Computed values

## CdSe (P42/mnm)
GGA-PBEsol results
lowest optical phonon at the zone centre (negative if imaginary): 12.78 cm⁻¹

## LaCoC2 (Amm2)
optB88-vdW results
volume: 14 Å³ per atom